{"formula": "tetragonal Zn3Sb2(1 0 0) surface", "sg": "#137", "xc": "r2SCAN+rVV10", "surface energy [J/m²]": 0.57}
{"formula": "tetragonal Tc5Si3(0 0 1) surface", "sg": "#140", "xc": "r2SCAN meta-GGA", "surface energy [J/m²]": 2.23}